{"formula": "HoSCl", "sg": "Pmmn", "case": "at 2 GPa", "xc": "HSE06+D3(BJ)", "magnetization M [μB/atom]": 1.3}
{"formula": "MgCdZnSe3", "sg": "P63mc", "case": "at 6 GPa", "xc": "HSE06", "cell volume per atom [A^3/atom]": 24}
{"formula": "HfTi₃CrC₅", "sg": "R3m", "xc": "vdW-DF-C09", "ΔHf [eV per atom]": -0.8}
{"formula": "Mg₄Zn₄Se₇Te", "sg": "P3m1", "xc": "ωB97X", "calculated bandgap energy [eV]": 6.0}
{"formula": "Cu₂InGaO₄", "sg": "P6̄m2", "xc": "MACE-MPA-0 (machine-learned potential)", "elastic stiffness constant C44 [GPa]": 27.69, "isotropic Poisson ratio (VRH)": 0.346, "vL (polycrystal) [km/s]": 5.579, "transverse sound velocity vt of the polycrystalline aggregate [km/s]": 2.705, "Debye temperature from elastic wave velocities [K]": 385.4}
{"formula": "BeAg2GeS4", "sg": "I-42m", "case": "on the lattice of BeAg2SnS4", "xc": "LDA", "calculated direct gap Eg,dir [eV]": 0.432}
{"formula": "stannite Cu₂HgSiTe₄", "xc": "PBEsol+D3(BJ)", "remark": "doubtful: the gap is so narrow that the bands may be crossed or inverted", "calculated direct gap Eg,dir [eV]": 0.023}
{"formula": "MgCd2Te3", "sg": "Cm", "case": "Imm2 order", "xc": "r2SCAN", "cell volume per atom [A^3/atom]": 35}
{"formula": "YCo2NiGa4", "sg": "R-3m", "xc": "r2SCAN+rVV10", "cell volume per atom [A^3/atom]": 15}
{"formula": "W₃Ru₂", "sg": "R3̄m", "xc": "LDA (VWN)", "calculated bandgap energy [eV]": 0.0}
{"formula": "CrS", "sg": "P63/mmc", "xc": "r2SCAN", "magnetization M [μB/atom]": 0.0}
{"formula": "CaIrO3-type MgGeO₃", "xc": "LAK", "reciprocal of the direction-averaged inverse hole effective mass [m_0]": 1.607}
{"formula": "Lu₂CN₂O₂", "sg": "P6₃/mmc", "xc": "SCAN", "cell volume per atom [A^3/atom]": 13}
{"formula": "BeSnPAs", "sg": "I2₁2₁2₁", "xc": "PBEsol", "conduction-band effective mass [m_0]": 0.30}
{"formula": "CaPd5AlGa", "sg": "Cmcm", "xc": "OFR2", "electronic density of states near the Fermi level (within about 0.4 eV) [states/eV per atom]": 0.341}
{"formula": "CuPt-ordered In₂AsSb", "case": "at 2 GPa", "xc": "r2SCAN", "a [Å]": 4.425, "c-axis lattice parameter [Å]": 21.71, "mass density [g/cm3]": 5.769, "mean distance to the closest neighbouring atom [Å]": 2.665, "shortest In nearest-neighbour distance [Å]": 2.617, "distance from In to its farthest first-shell neighbor [Å]": 2.801}
{"formula": "BeCd₅Te₆", "sg": "P3m1", "case": "biaxial ε∥ = -2.4%, (112̄0) plane", "xc": "PBEsol", "cell volume per atom [A^3/atom]": 31}
{"formula": "Y₃TiCo₈", "sg": "R3m", "xc": "r2SCAN", "remark": "doubtful", "a [Å]": 5.007, "c-axis lattice parameter [Å]": 24.29, "mass density [g/cm3]": 7.425, "mean distance to the closest neighbouring atom [Å]": 2.593, "shortest Ti nearest-neighbour distance [Å]": 2.814, "distance from Ti to its farthest first-shell neighbor [Å]": 3.044}
{"formula": "chalcopyrite CdSiAs₂", "xc": "PBEsol", "reciprocal of the direction-averaged inverse hole effective mass [m_0]": 0.106, "modulus of rigidity (Hill average) [GPa]": 32.45, "modulus of elasticity (Hill average) [GPa]": 83.85, "elastic stiffness constant C11 [GPa]": 100.7, "elastic stiffness constant C12 [GPa]": 50.62}
{"formula": "RhIn", "sg": "C2/m", "xc": "TPSS", "electronic density of states near the Fermi level (within about 0.2 eV) [states/eV per atom]": 0.539, "avg. Fermi velocity vF [10⁵ m/s]": 5.116}
{"formula": "C₈H₉NSe", "sg": "P1̄", "case": "biaxial ε∥ = +0.75%, (001) plane", "xc": "rVV10", "remark": "doubtful", "reciprocal of the direction-averaged inverse hole effective mass [m_0]": 3.324}
{"formula": "Te₂Se", "sg": "P6₃mc", "case": "uniaxially strained by -1.5% along [0001]", "xc": "r2SCAN+D3(BJ)", "conduction-band effective mass [m_0]": 0.12}
{"formula": "ZnCl₂", "case": "two-dimensional (2D) nanosheet, in-plane εxx = εyy = +1.5%", "xc": "HSEsol", "calculated bandgap energy [eV]": 6.1}
{"formula": "2H-WTe₂", "case": "at 2 GPa", "xc": "r2SCAN+rVV10", "volume change [%]": -4.543}